formula	space group	theory	remark	result
C$_{2}$H$_{7}$CeO$_{8}$S	P$\bar{1}$	r2SCAN+rVV10 shifted to the HSE06 gap	-	optical absorption edge at 1 μm⁻¹ (direct transitions only) 7.30 eV; calculated offset of the absorption onset above the band gap 2.81 eV; optical absorption edge at 10 μm⁻¹ (direct transitions only) 8.59 eV; absorption coefficient at 589 nm from direct transitions 0.00 per μm; ideal PCE at 0.5 μm absorber thickness (direct transitions only) 0.0 %
C$_{15}$H$_{16}$N$_{4}$O$_{4}$	C222$_{1}$	r2SCAN+rVV10	-	average QTAIM atomic volume of C 9.9 Å³; average QTAIM atomic volume of H 5.0 Å³; average QTAIM atomic volume of O 17.3 Å³; average QTAIM atomic volume of N 12.5 Å³
gadolinium oxynitrate	Aem2	r2SCAN+rVV10	-	electron mass parallel to the b-axis 2.5 m₀; electron m* (∥ c) 4.4 m₀; m$_{e}$* along a 10 m₀
Ca2 Ir3 Ti1	P6$_{3}$/mmc	DFT-r2SCAN	-	bare intraband plasma frequency ħω_p 3.85 eV; minimum Drude plasma frequency over polarization directions 3.57 eV; lowest plasmon energy 11.75 eV; solar absorptance of an opaque sample 42 %; fraction of daylight transmitted by a 10-nm-thick film 22 %; hyperbolic bandwidth 0.00 eV
As1 Au1 Te4	C2/m	r2SCAN+rVV10	-	bare intraband plasma frequency ħω_p 7.63 eV; minimum Drude plasma frequency over polarization directions 6.85 eV; lowest plasmon energy 17.77 eV; plasmonic FOM (−Re ε/Im ε) at 633 nm 2.5; solar absorptance of an opaque sample 13 %; fraction of daylight transmitted by a 10-nm-thick film 23 %
BaPb3Cl8	I4/mmm	r2SCAN+rVV10	-	mean atomic volume 29.1 Å^3/atom
Fe2 Rb1 Te3	Cmcm	r2SCAN + SOC	-	magnetocrystalline anisotropy constant 0.33 MJ/m³; E$_{MCA}$ 0.19 meV per magnetic atom
La2Y2Rh3	I213	DFT-r2SCAN	-	calculated bandgap energy 0.00 eV
C1 Hf3 Si1	Cmcm	DFT-r2SCAN	metallic, and in good metals electrons carry most of the heat	Pugh ratio (K/G) 1.61; longitudinal speed of sound 5.19 km s⁻¹; shear sound velocity 3.02 km s⁻¹; average speed of sound 3.35 km s⁻¹; Debye characteristic temperature 393 K; κ$_{min}$ 0.97 W/(m·K)
Cu4 K1 S3	P4/mmm	DFT-r2SCAN	-	reflectance trough wavelength 670 nm; reflectance at the local minimum of the reflection spectrum 12 %
La8 Si1 Zn2	C2/m	DFT-r2SCAN	-	L* (CIELAB colour) 85; CIE a* -1; b* coordinate in CIELAB colour space 2; chroma C* 2
La4 N2 Si1	Cmcm	DFT-r2SCAN	-	La–N nearest-neighbor distance 2.37 angstrom; La–Si nearest-neighbor distance 2.95 angstrom
Ni3Zn2Ga	P4/mmm	DFT-r2SCAN	-	Fermi-level density of states 0.44 per eV per atom
Ba2 Pt1 Zn1	Amm2	DFT-r2SCAN	-	imaginary dielectric function ε$_{2}$ (interband only) at 0.5 eV 39; imaginary dielectric function ε$_{2}$ (interband only) at 0.75 eV 33; imaginary dielectric function ε$_{2}$ (interband only) at 1 eV 22; imaginary dielectric function ε$_{2}$ (interband only) at 1.25 eV 18; imaginary dielectric function ε$_{2}$ (interband only) at 1.5 eV 16; imaginary dielectric function ε$_{2}$ (interband only) at 2 eV 11
C4 Sc5 Ta1	C2/m	DFT-r2SCAN	-	average QTAIM atomic volume of Sc 12.2 Å³; average QTAIM atomic volume of Ta 11.6 Å³; average QTAIM atomic volume of C 16.2 Å³
Br2 Cl1 Mn1 Rb1	R$\bar{3}$m	r2SCAN+U+rVV10	-	net magnetization 0.00 μ_B/atom
Ag7 Ga1	Fm$\bar{3}$m	DFT-r2SCAN	-	electric field gradient V$_{zz}$ at Ga 0.00 ×10²¹ V/m²
Sc4 Se2 Te1	Cmcm	DFT-r2SCAN	-	bare intraband plasma frequency ħω_p 2.22 eV; minimum Drude plasma frequency over polarization directions 2.03 eV; lowest plasmon energy 17.18 eV; plasmonic FOM (−Re ε/Im ε) at 633 nm 0.30; solar absorptance of an opaque sample 46 %; fraction of daylight transmitted by a 10-nm-thick film 40 %
Ag1 Ba1 Ge2 Mg1	I$\bar{4}$m2	DFT-r2SCAN	-	ρλ along the worst axis 25.2 ×10⁻¹⁶ Ω m²
Br1 Cl1 H1 Pu1	R3m	r2SCAN+rVV10 shifted to the HSE06 gap	-	n(E ⊥ c) at 589 nm 2.05; refractive index for 589 nm light polarised parallel to the c-axis 1.94
Ag1 Pt3 Y4	R$\bar{3}$m	DFT-r2SCAN	-	real dielectric function ε$_{1}$(633 nm) -3.5; imaginary part of the dielectric constant at a wavelength of 633 nm 7.3
As1 I4 P3 Sr8	R$\bar{3}$m	r2SCAN+rVV10	-	As 4s orbital occupancy per atom 1.8; mean energy of the filled arsenic 4s states measured from the valence band edge -8.62 eV; As 4p orbital occupancy per atom 5.0; mean energy of the filled arsenic 4p states measured from the valence band edge -0.48 eV; P 3p orbital occupancy per atom 5.0; mean energy of the filled phosphorus 3p states measured from the valence band edge -0.56 eV
Eu1 O6 Rb3 Sb2	P$\bar{3}$m1	DFT-r2SCAN	-	saturation magnetisation μ_0M_s 0.28 T
Hf6Ga2B	P-62m	DFT-r2SCAN	-	reflectance at 450 nm 49 %; reflectance at 550 nm 58 %; reflectance at 633 nm 57 %; reflectance at 650 nm 56 %